Relaxed structures from a DFT study of Au on Si's site next to B on Si's site in Si (Fd-3m)

They can include metastable forms and reference structures, such as a clean host or a free molecule. Learned potentials proposed many of the starting structures, and made any amorphous part.

A periodic cell (AuBSi254), relaxed in HSE06:
256
Lattice="-10.8781 10.8781 10.8781 10.8781 -10.8781 10.8781 10.8781 10.8781 -10.8781" pbc="T T T"
Si 10.852 8.15 -8.15
Si 9.497 6.794 -6.794
Si 6.789 9.517 -6.791
Si 12.211 9.524 -6.81
Si 9.498 12.24 -6.79
Si 5.434 5.4 -5.4
Si 10.874 5.443 -5.443
Si 8.145 8.153 -5.43
Si 5.436 10.88 -5.429
Si 10.862 10.878 -5.441
Si 8.148 13.606 -5.429
Si 9.523 4.079 -4.079
Si 14.96 4.119 -4.118
Si 6.791 6.789 -4.068
Si 12.238 6.804 -4.089
Si 4.08 9.516 -4.069
Si 9.508 9.518 -4.076
Si 6.791 12.245 -4.068
Si 4.077 4.021 -4.021
Si 4.075 14.992 -4.045
Si 10.917 2.737 -2.737
Si 16.313 2.745 -2.744
Si 2.713 5.419 -2.705
Si 8.156 5.428 -2.716
Si 13.607 5.455 -2.731
Si 5.435 8.152 -2.709
Si 10.875 8.159 -2.724
Si 2.719 10.879 -2.713
Si 8.153 10.88 -2.714
Si 5.435 13.61 -2.709
Si 2.726 16.37 -2.677
Si 5.433 2.624 -2.624
Si 9.581 1.376 -1.376
Si 14.963 1.373 -1.372
Si 20.371 1.359 -1.358
Si 6.8 4.061 -1.351
Si 12.26 4.093 -1.364
Si 4.074 6.788 -1.354
Si 9.518 6.795 -1.36
Si 6.796 9.517 -1.355
Si 4.075 12.245 -1.354
Si 1.357 14.974 -1.356
Si 4.014 1.255 -1.255
Si 1.345 20.37 -1.308
Si 10.907 0 0
Si 16.315 0.003 -0.003
Si 21.727 0.001 0
Si 2.68 2.689 0.031
Si 8.215 2.727 -0.027
Si 13.61 2.727 0
Si 19.02 2.727 -0.001
Si 5.436 5.424 0.001
Si 10.894 5.447 -0.005
Si 2.71 8.154 -0.002
Si 8.159 8.155 0.002
Si 5.437 10.881 0.001
Si 2.715 13.609 0.002
Au 5.276 -0.273 0.273
Si 6.906 1.289 1.258
Si 4.079 4.048 1.349
B 3.801 -1.408 1.409
Si 9.564 -1.368 1.368
Si 14.961 -1.365 1.366
Si 20.377 -1.364 1.364
Si 1.345 1.309 1.387
Si 12.258 1.363 1.363
Si 17.667 1.368 1.368
Si -1.366 4.07 1.366
Si 9.547 4.085 1.363
Si 14.962 4.09 1.365
Si 1.357 6.788 1.359
Si 6.798 6.789 1.356
Si 12.245 6.807 1.364
Si -1.36 9.517 1.36
Si 4.076 9.515 1.354
Si 9.518 9.518 1.362
Si 1.356 12.242 1.357
Si 6.798 12.245 1.357
Si 4.074 14.978 1.355
Si 1.333 17.688 1.355
Si 5.283 -2.501 2.502
Si 2.752 -0.155 2.61
Si 5.44 2.616 2.631
Si 10.906 -2.729 2.73
Si 16.313 -2.734 2.735
Si 8.195 -0.016 2.717
Si 13.61 0.003 2.73
Si 19.022 0 2.724
Si -0.008 2.699 2.725
Si 10.898 2.721 2.722
Si 16.315 2.737 2.737
Si -2.722 5.441 2.727
Si 2.72 5.418 2.712
Si 8.157 5.423 2.71
Si 13.603 5.449 2.728
Si -0.002 8.154 2.721
Si 5.438 8.152 2.714
Si 10.877 8.157 2.724
Si -2.719 10.877 2.724
Si 2.721 10.881 2.712
Si 8.155 10.88 2.718
Si -0.004 13.603 2.72
Si 5.436 13.612 2.708
Si 2.704 16.34 2.706
Si 4.068 -3.989 3.99
Si 6.74 -1.352 4.001
Si 4.052 1.28 3.996
Si 6.796 4.018 4.024
Si 9.511 -4.071 4.072
Si 14.958 -4.104 4.105
Si 12.254 -1.364 4.09
Si 9.54 1.362 4.08
Si 14.959 1.373 4.096
Si -4.086 4.105 4.107
Si 1.353 4.066 4.073
Si 12.246 4.087 4.088
Si -1.364 6.8 4.088
Si 4.079 6.783 4.066
Si 9.514 6.79 4.078
Si -4.081 9.523 4.089
Si 1.367 9.515 4.071
Si 6.798 9.515 4.075
Si 12.235 9.519 4.091
Si -1.36 12.239 4.084
Si 4.083 12.245 4.066
Si -4.087 14.946 4.09
Si 1.36 14.968 4.074
Si 5.427 -5.376 5.377
Si 10.869 -5.437 5.437
Si 2.704 -2.706 5.417
Si 8.121 -2.701 5.387
Si 5.432 0.003 5.41
Si 10.889 -0.003 5.442
Si 2.726 2.677 5.387
Si 8.159 2.708 5.427
Si 0.001 5.435 5.437
Si 5.438 5.397 5.4
Si 10.879 5.441 5.444
Si 2.725 8.15 5.43
Si 8.156 8.151 5.438
Si 0.016 10.883 5.431
Si 5.437 10.88 5.428
Si 10.865 10.875 5.445
Si 2.729 13.609 5.423
Si 13.604 -2.73 5.453
Si 13.604 2.739 5.46
Si -5.44 5.479 5.482
Si -2.721 8.168 5.455
Si -5.442 10.877 5.455
Si -2.722 13.594 5.451
Si 9.507 -6.795 6.795
Si 6.791 -4.062 6.774
Si 12.235 -4.09 6.804
Si 4.074 -1.355 6.778
Si 9.498 -1.361 6.772
Si 1.357 1.357 6.783
Si 6.793 1.351 6.783
Si 12.241 1.366 6.805
Si 4.075 4.046 6.765
Si -1.365 4.087 6.803
Si 9.513 4.076 6.792
Si 1.368 6.791 6.792
Si 6.792 6.772 6.773
Si 12.232 6.806 6.813
Si -6.799 9.53 6.831
Si -1.331 9.516 6.793
Si 4.084 9.514 6.788
Si 9.512 9.513 6.809
Si -4.078 12.23 6.818
Si 1.382 12.243 6.786
Si 6.791 12.246 6.787
Si -4.082 6.855 6.861
Si 8.146 -5.428 8.144
Si 5.436 -2.707 8.144
Si 10.863 -2.721 8.145
Si 2.715 -0.001 8.147
Si 8.157 0.002 8.149
Si 5.435 2.709 8.147
Si 2.726 5.419 8.139
Si 5.437 8.142 8.142
Si 10.856 -8.162 8.162
Si 0.001 2.72 8.152
Si 10.879 2.727 8.159
Si 8.148 5.429 8.151
Si -2.719 5.452 8.171
Si 0.019 8.157 8.157
Si 10.87 8.154 8.179
Si -2.663 10.906 8.152
Si 2.732 10.879 8.151
Si 8.142 10.88 8.152
Si -5.438 8.247 8.263
Si 6.791 -6.787 9.511
Si 12.22 -6.815 9.523
Si 4.083 -4.065 9.512
Si 9.51 -4.08 9.513
Si 1.356 -1.357 9.514
Si 6.798 -1.357 9.512
Si 12.227 -1.362 9.512
Si -1.361 1.365 9.517
Si 4.075 1.354 9.512
Si 9.517 1.361 9.514
Si -4.085 4.095 9.528
Si 1.363 4.073 9.513
Si 6.791 4.069 9.512
Si -1.338 6.799 9.516
Si 4.081 6.783 9.506
Si 9.498 6.79 9.517
Si 1.38 9.516 9.516
Si 6.789 9.511 9.51
Si -6.826 6.882 9.598
Si -3.972 9.621 9.589
Si 5.437 -5.428 10.876
Si 10.865 -5.445 10.882
Si 2.721 -2.711 10.876
Si 8.155 -2.717 10.877
Si -0.004 0.002 10.877
Si 5.437 -0.001 10.876
Si 10.875 0.001 10.876
Si -2.721 2.73 10.877
Si 2.719 2.714 10.877
Si 8.153 2.715 10.876
Si 0.011 5.436 10.882
Si 5.436 5.429 10.876
Si 10.862 5.441 10.879
Si -5.446 5.468 10.875
Si 2.731 8.149 10.876
Si -2.683 8.161 10.895
Si 8.144 8.155 10.879
Si -8.126 8.269 11.034
Si 6.798 -4.075 12.242
Si 4.076 -1.354 12.242
Si 1.349 1.367 12.241
Si 6.796 1.355 12.24
Si -1.38 4.107 12.24
Si 4.08 4.069 12.24
Si 9.508 4.077 12.239
Si 1.376 6.789 12.242
Si 6.789 6.791 12.24
Si -4.138 6.878 12.23
Si 5.438 -2.713 13.605
Si 2.71 0.003 13.603
Si -0.015 2.733 13.6
Si 5.435 2.71 13.605
Si 2.726 5.425 13.608
Si 8.145 5.431 13.604
Si -2.757 5.491 13.58
Si -4.087 4.105 14.941
Si 4.079 -4.066 14.974
Si -1.368 1.366 14.959
Si 4.074 1.354 14.968
Si 1.357 4.074 14.969
Si 2.72 -2.711 16.339
Si -2.732 2.734 16.306
Si 2.713 2.705 16.338
Si 1.342 1.355 17.693
Si 2.68 -0.031 19.068

A periodic cell (AuBSi254, charge -1, net moment 1 μB), relaxed in r2SCAN:
256
Lattice="-10.8885 10.8885 10.8885 10.8885 -10.8885 10.8885 10.8885 10.8885 -10.8885" pbc="T T T"
Si 8.169 10.893 -8.162
Si 12.246 9.525 -6.803
Si 8.161 8.161 -5.453
Si 10.889 5.446 -5.442
Si 14.97 4.116 -4.06
Si 6.799 6.785 -4.103
Si 12.249 6.815 -4.08
Si 9.519 9.53 -4.092
Si 6.802 12.256 -4.091
Si 10.892 2.735 -2.721
Si 16.331 2.74 -2.712
Si 8.165 5.442 -2.728
Si 13.618 5.497 -2.686
Si 5.442 8.155 -2.737
Si 10.878 8.172 -2.729
Si 8.159 10.891 -2.729
Si 5.442 13.62 -2.731
Si 2.723 16.335 -2.719
Si 4.081 1.361 -1.362
Si 9.531 1.366 -1.362
Si 14.969 1.37 -1.359
Si 6.803 4.081 -1.366
Si 12.254 4.106 -1.356
Si 4.081 6.796 -1.373
Si 9.523 6.81 -1.365
Si 6.799 9.524 -1.371
Si 4.082 12.254 -1.367
Si 9.518 12.251 -1.365
Si 1.364 14.973 -1.361
Si 5.447 -0.001 -0.001
Si 10.892 0.002 0
Si 16.329 0.005 0.005
Si 21.771 0.003 0.002
Si 2.716 2.725 -0.002
Si 8.169 2.726 -0.001
Si 13.613 2.738 0.003
Si 5.441 5.441 -0.003
Si 10.892 5.466 0.005
Si 2.722 8.163 -0.007
Si 8.158 8.168 -0.003
Si 5.442 10.89 -0.004
Si 10.873 10.891 -0.004
Si 2.722 13.61 0.001
Si 8.161 13.612 -0.002
Si 2.719 19.055 0.001
Si 4.083 -1.361 1.362
Si 9.532 -1.363 1.361
Si 20.411 -1.363 1.362
Si 1.357 1.364 1.362
Si 6.808 1.361 1.362
Si 12.253 1.369 1.358
Si 17.695 1.37 1.364
Si 4.082 4.08 1.362
Si 9.529 4.094 1.361
Si 14.972 4.107 1.361
Si 1.363 6.806 1.362
Si 6.799 6.805 1.359
Si 12.251 6.847 1.371
Si -1.361 9.526 1.359
Si 4.081 9.528 1.361
Si 9.516 9.528 1.361
Si 1.36 12.247 1.36
Si 6.799 12.254 1.363
Si 4.082 14.974 1.362
Si 1.356 17.691 1.361
Si 5.448 -2.721 2.725
Si 2.719 0 2.725
Si 8.17 -0.001 2.723
Si 13.614 0.003 2.717
Si -0.003 2.731 2.723
Si 5.44 2.716 2.724
Si 10.892 2.731 2.72
Si 16.333 2.738 2.719
Si 2.722 5.442 2.724
Si 8.153 5.44 2.723
Si 13.613 5.473 2.722
Si 0.004 8.171 2.719
Si 5.439 8.164 2.726
Si 10.855 8.159 2.738
Si 2.722 10.893 2.727
Si 8.157 10.889 2.724
Si -0.002 13.61 2.72
Si 5.443 13.62 2.731
Si 2.722 16.335 2.725
Si -0.006 19.051 2.724
Si -1.384 12.24 4.05
Si 4.082 -4.078 4.087
Si 9.528 -4.086 4.086
Si 6.808 -1.359 4.088
Si 12.257 -1.362 4.075
Si 17.69 -1.363 4.077
Si -1.353 1.365 4.092
Si 4.084 1.354 4.09
Si 9.533 1.365 4.08
Si 14.974 1.369 4.077
Si 1.366 4.079 4.089
Si 6.8 4.078 4.084
Si 12.254 4.099 4.078
Si -1.353 6.81 4.084
Si 4.083 6.798 4.091
Si 9.504 6.797 4.093
Si -4.059 9.534 4.078
Si 1.363 9.526 4.088
Si 6.798 9.529 4.088
Si 12.196 9.509 4.123
Si 9.52 12.249 4.086
Si 4.081 12.26 4.094
Si 1.359 14.973 4.083
Si -1.37 17.681 4.078
Si 2.726 -2.714 5.449
Si 13.613 -2.73 5.437
Si 10.899 0 5.435
Si 16.331 0.002 5.437
Si -2.722 2.733 5.441
Si 8.166 2.721 5.442
Si 13.613 2.732 5.438
Si 0.004 5.443 5.446
Si 10.884 5.445 5.446
Si -2.708 8.171 5.448
Si -0.011 10.895 5.43
Si -2.724 13.601 5.431
Si 5.448 -5.417 5.467
Si 8.171 -2.72 5.45
Si 0.016 0.005 5.461
Si 5.45 0 5.455
Si 2.726 2.717 5.454
Si 5.439 5.429 5.457
Si 2.722 8.162 5.452
Si 8.151 8.164 5.454
Si 13.601 8.164 5.452
Si 5.439 10.893 5.452
Si 10.855 10.888 5.471
Si 2.723 13.63 5.459
Si 9.523 -6.799 6.809
Si 12.25 -4.088 6.801
Si 6.798 -4.043 6.841
Si 4.086 -1.361 6.818
Si 9.54 -1.355 6.796
Si 14.971 -1.363 6.797
Si 1.396 1.349 6.839
Si 6.819 1.362 6.812
Si 12.256 1.366 6.798
Si -1.353 4.08 6.809
Si 4.095 4.054 6.828
Si 9.528 4.081 6.805
Si 14.974 4.101 6.793
Si -4.078 6.812 6.801
Si 1.369 6.792 6.816
Si 6.798 6.798 6.814
Si 12.245 6.803 6.812
Si -1.349 9.528 6.811
Si 4.081 9.526 6.812
Si 9.504 9.525 6.826
Si -4.085 12.243 6.797
Si 1.355 12.256 6.801
Si 6.799 12.259 6.814
Si -1.366 14.968 6.797
Si 13.611 -5.46 8.148
Si 10.887 -8.164 8.165
Si 8.165 -5.428 8.171
Si 10.89 -2.721 8.16
Si 5.472 -2.646 8.224
Si 2.783 0.01 8.22
Si 8.18 -0.009 8.16
Si 13.612 0 8.16
Si 0.01 2.714 8.17
Si 5.438 2.673 8.203
Si 10.897 2.723 8.164
Si -2.718 5.444 8.164
Si 2.727 5.42 8.176
Si 8.162 5.436 8.171
Si -5.441 8.169 8.166
Si 0.009 8.162 8.171
Si 5.438 8.16 8.176
Si 10.882 8.165 8.173
Si -8.167 10.886 8.166
Si -2.718 10.89 8.164
Si 2.718 10.893 8.166
Si 8.15 10.892 8.182
Si -5.444 13.604 8.16
Si 9.521 -9.52 9.53
Si 6.797 -6.777 9.538
Si 12.241 -6.797 9.526
Si 9.504 -4.048 9.532
Si 12.25 -1.359 9.524
Si 1.349 -1.343 9.516
Si 9.531 1.366 9.514
Si 1.405 4.023 9.547
Si -4.085 4.087 9.525
Si 6.812 4.059 9.525
Si -6.804 6.81 9.528
Si -1.343 6.788 9.531
Si 4.084 6.788 9.536
Si 9.523 6.8 9.531
Si -4.075 9.525 9.528
Si 1.367 9.526 9.532
Si 6.795 9.525 9.538
Si 4.085 -3.99 9.581
Si 6.742 -1.183 9.61
Si 4.27 1.185 9.665
B 5.624 0.053 10.74
Si 8.161 -8.15 10.89
Si 5.44 -5.4 10.902
Si 10.875 -5.424 10.883
Si 8.129 -2.656 10.864
Si 2.695 -2.613 10.945
Si 10.886 0.002 10.883
Si 2.794 2.622 10.88
Si 8.147 2.683 10.895
Si -5.445 5.447 10.889
Si 0.026 5.411 10.886
Si 5.445 5.416 10.889
Si 10.882 5.435 10.891
Si -2.71 8.157 10.888
Si 2.725 8.158 10.891
Si 8.161 8.16 10.893
Au 4.278 -1.083 12.029
Si 6.7 1.198 12.064
Si 4.085 4.042 12.247
Si -1.355 4.072 12.25
Si 9.516 4.062 12.239
Si 6.801 6.789 12.248
Si 4.083 9.525 12.25
Si 9.522 -6.788 12.251
Si 6.796 -4.02 12.251
Si 1.378 1.316 12.253
Si -4.079 6.804 12.251
Si 1.365 6.791 12.251
Si 5.457 2.62 13.53
Si 8.158 -5.414 13.604
Si 5.434 -2.624 13.585
Si 2.668 -0.143 13.596
Si 8.13 0.011 13.552
Si 0.008 2.7 13.605
Si -2.717 5.44 13.612
Si 2.73 5.421 13.601
Si 8.159 5.42 13.606
Si 0.004 8.159 13.609
Si 5.444 8.157 13.607
Si 4.092 -4.025 14.939
Si 4.073 1.282 14.905
Si 6.787 4.02 14.924
Si 6.806 -6.785 14.966
Si -4.087 4.098 14.985
Si 1.364 4.066 14.964
Si 4.083 6.79 14.964
Si 5.44 -5.414 16.314
Si 5.446 -0.011 16.321
Si -2.726 2.727 16.337
Si 2.727 2.676 16.294
Si 0.004 5.435 16.328
Si 5.447 5.407 16.301
Si 4.083 -1.362 17.692
Si 1.358 1.356 17.691
Si 4.081 4.055 17.668
Si 1.357 -1.359 20.418

A periodic cell (AuBSi254, charge -1, net moment 1 μB), relaxed in HSE06:
256
Lattice="-10.8781 10.8781 10.8781 10.8781 -10.8781 10.8781 10.8781 10.8781 -10.8781" pbc="T T T"
Si 8.162 10.883 -8.154
Si 12.234 9.516 -6.797
Si 10.88 5.441 -5.436
Si 8.153 8.152 -5.448
Si 14.956 4.115 -4.053
Si 6.793 6.777 -4.101
Si 12.238 6.809 -4.076
Si 9.509 9.52 -4.089
Si 6.795 12.244 -4.088
Si 10.883 2.733 -2.718
Si 16.315 2.739 -2.709
Si 8.157 5.436 -2.726
Si 13.606 5.497 -2.679
Si 5.438 8.146 -2.735
Si 10.867 8.164 -2.727
Si 8.151 10.88 -2.727
Si 5.437 13.608 -2.729
Si 2.721 16.318 -2.716
Si 4.078 1.359 -1.361
Si 9.523 1.365 -1.361
Si 14.955 1.37 -1.357
Si 6.797 4.077 -1.365
Si 12.243 4.104 -1.354
Si 4.077 6.788 -1.373
Si 9.514 6.804 -1.364
Si 6.792 9.515 -1.37
Si 4.079 12.243 -1.367
Si 9.507 12.24 -1.364
Si 1.364 14.958 -1.359
Si 1.356 20.398 -1.358
Si 10.882 0.002 0
Si 16.313 0.005 0.006
Si 21.75 0.003 0.002
Si 2.714 2.722 -0.002
Si 8.162 2.724 -0.001
Si 13.601 2.736 0.003
Si 5.435 5.435 -0.004
Si 10.882 5.462 0.005
Si 2.721 8.155 -0.008
Si 8.149 8.159 -0.003
Si 5.436 10.879 -0.005
Si 10.859 10.881 -0.005
Si 2.721 13.597 0.002
Si 8.153 13.599 -0.002
Si 4.08 -1.36 1.361
Si 20.392 -1.362 1.361
Si 1.356 1.363 1.361
Si 6.803 1.36 1.36
Si 12.242 1.368 1.357
Si 17.679 1.369 1.363
Si 4.078 4.075 1.36
Si 9.521 4.09 1.359
Si 14.959 4.105 1.36
Si 1.363 6.799 1.36
Si 6.791 6.798 1.358
Si 12.236 6.841 1.374
Si -1.357 9.517 1.358
Si 4.078 9.518 1.359
Si 9.505 9.518 1.36
Si 1.36 12.235 1.359
Si 6.792 12.242 1.362
Si 4.079 14.96 1.361
Si 1.356 17.674 1.36
Si 5.444 -2.718 2.722
Si 2.717 0 2.722
Si 8.164 -0.001 2.72
Si 13.602 0.003 2.714
Si -0.004 2.729 2.72
Si 5.435 2.712 2.721
Si 10.883 2.729 2.717
Si 16.318 2.736 2.716
Si 2.72 5.436 2.721
Si 8.144 5.433 2.72
Si 13.601 5.47 2.72
Si 10.838 8.149 2.738
Si 0.006 8.164 2.717
Si 5.434 8.156 2.724
Si 2.721 10.883 2.726
Si 8.148 10.878 2.722
Si 0 13.597 2.718
Si 5.438 13.607 2.729
Si 2.72 16.32 2.723
Si -0.006 19.032 2.721
Si -1.381 12.229 4.046
Si 4.079 -4.074 4.083
Si 9.52 -4.083 4.082
Si 6.803 -1.358 4.084
Si 12.246 -1.362 4.07
Si 17.673 -1.362 4.073
Si -1.351 1.364 4.088
Si 4.081 1.352 4.086
Si 9.525 1.364 4.076
Si 14.96 1.368 4.072
Si 1.365 4.074 4.085
Si 6.793 4.073 4.081
Si 12.243 4.096 4.074
Si -1.35 6.804 4.08
Si 4.079 6.79 4.088
Si 9.492 6.788 4.091
Si -4.049 9.53 4.078
Si 1.364 9.517 4.085
Si 6.79 9.52 4.085
Si 12.174 9.491 4.128
Si 4.077 12.249 4.091
Si 9.51 12.237 4.082
Si 1.358 14.959 4.08
Si -1.369 17.663 4.075
Si 2.724 -2.712 5.444
Si 8.164 -2.718 5.445
Si 13.601 -2.729 5.43
Si 10.891 0 5.428
Si 16.316 0.002 5.431
Si -2.72 2.731 5.435
Si 2.724 2.714 5.448
Si 8.159 2.718 5.436
Si 13.602 2.73 5.432
Si 0.005 5.438 5.441
Si 10.873 5.44 5.442
Si -2.703 8.163 5.444
Si 2.72 8.153 5.448
Si -0.009 10.885 5.425
Si 5.434 10.883 5.448
Si -2.721 13.588 5.425
Si 5.444 -5.411 5.462
Si 0.017 0.005 5.456
Si 5.445 0 5.45
Si 5.434 5.423 5.453
Si 8.142 8.156 5.45
Si 13.587 8.154 5.45
Si 10.841 10.879 5.469
Si 2.721 13.619 5.456
Si 9.514 -6.793 6.803
Si 12.239 -4.086 6.793
Si 6.791 -4.039 6.836
Si 4.083 -1.36 6.811
Si 9.534 -1.354 6.787
Si 14.957 -1.363 6.79
Si 1.395 1.347 6.833
Si 6.814 1.36 6.805
Si 12.245 1.365 6.79
Si 4.092 4.048 6.822
Si -1.351 4.076 6.802
Si 9.519 4.076 6.799
Si 14.961 4.099 6.785
Si -4.073 6.806 6.795
Si 1.368 6.784 6.81
Si 6.791 6.791 6.808
Si 12.233 6.795 6.808
Si -6.798 9.517 6.797
Si -1.346 9.519 6.805
Si 4.078 9.517 6.807
Si 9.493 9.515 6.821
Si -4.081 12.232 6.79
Si 1.354 12.245 6.795
Si 6.792 12.248 6.808
Si -1.364 14.954 6.791
Si 13.6 -5.458 8.139
Si 8.177 -0.009 8.15
Si 10.877 -8.156 8.156
Si 8.158 -5.422 8.163
Si 10.881 -2.72 8.151
Si 5.469 -2.641 8.217
Si 2.783 0.012 8.213
Si 13.6 -0.001 8.152
Si 0.01 2.71 8.162
Si 5.433 2.668 8.196
Si 10.888 2.72 8.156
Si -2.715 5.439 8.156
Si 2.725 5.412 8.169
Si 8.155 5.43 8.163
Si -5.435 8.161 8.158
Si 0.011 8.153 8.164
Si 5.432 8.151 8.169
Si 10.871 8.157 8.166
Si -8.16 10.876 8.158
Si -2.715 10.879 8.156
Si 2.716 10.883 8.159
Si 8.141 10.882 8.175
Si -5.438 13.591 8.152
Si 9.512 -9.51 9.522
Si 6.79 -6.768 9.53
Si 12.23 -6.791 9.517
Si 9.497 -4.045 9.523
Si 12.239 -1.359 9.514
Si 1.343 -1.336 9.503
Si 9.524 1.364 9.504
Si 1.406 4.015 9.539
Si -4.081 4.084 9.516
Si 6.807 4.053 9.515
Si -6.797 6.803 9.519
Si -1.34 6.78 9.522
Si 4.081 6.78 9.527
Si 9.514 6.792 9.522
Si -4.069 9.515 9.519
Si 1.366 9.516 9.524
Si 6.788 9.515 9.53
Si 4.081 -3.978 9.578
Si 6.742 -1.182 9.597
Si 4.272 1.178 9.657
B 5.63 0.048 10.727
Si 8.153 -8.141 10.88
Si 5.435 -5.391 10.893
Si 10.866 -5.419 10.872
Si 8.125 -2.652 10.851
Si 2.682 -2.602 10.939
Si 10.877 0.002 10.872
Si 2.795 2.614 10.869
Si 8.142 2.679 10.884
Si -5.439 5.442 10.879
Si 0.028 5.403 10.875
Si 5.441 5.409 10.879
Si 10.873 5.43 10.881
Si -2.706 8.148 10.877
Si 2.723 8.149 10.881
Si -8.161 8.159 10.88
Si 8.153 8.151 10.883
Si -5.435 10.877 10.877
Au 4.272 -1.063 12.011
Si 6.697 1.194 12.048
Si 9.513 -6.78 12.239
Si 6.79 -4.011 12.238
Si 1.378 1.309 12.24
Si 4.082 4.035 12.235
Si -1.353 4.065 12.238
Si 9.508 4.057 12.227
Si -4.074 6.797 12.239
Si 1.365 6.782 12.239
Si 6.794 6.78 12.236
Si -1.354 9.516 12.238
Si 4.08 9.515 12.238
Si 8.125 0.013 13.538
Si 5.454 2.611 13.514
Si 8.149 -5.405 13.591
Si 5.434 -2.615 13.575
Si 2.654 -0.161 13.585
Si 0.01 2.693 13.592
Si -2.713 5.433 13.599
Si 2.728 5.413 13.587
Si 8.152 5.412 13.593
Si 5.439 8.148 13.593
Si 0.005 8.15 13.596
Si 4.087 -4.017 14.923
Si 4.069 1.27 14.884
Si 6.78 4.013 14.909
Si 1.363 4.06 14.949
Si 4.079 6.781 14.949
Si 6.8 -6.777 14.951
Si -4.083 4.094 14.971
Si 5.436 -5.406 16.296
Si 5.441 -0.011 16.305
Si -2.724 2.725 16.321
Si 2.726 2.668 16.274
Si 0.005 5.428 16.312
Si 5.442 5.399 16.284
Si 4.077 4.047 17.648
Si 1.357 1.354 17.674
